Simulation summary

monoclinic HfO2, Ti–H complex (Ti_Hf–H_i), charge 0, spin 1/2, about C1 symmetry, nucleus: Hf with 7 O at 2.04 to 2.24 Å, 3.51 Å from the atom with the most spin by DD-PBE0 on HSE06 geometries (remark: hardly checked against measurements for such a metal; the isotropic part lacks core polarization) -> isotropic ¹⁷⁷Hf hyperfine coupling a 5.62 MHz, axial ¹⁷⁷Hf hyperfine coupling b (A∥ = a + 2b) 0.21 MHz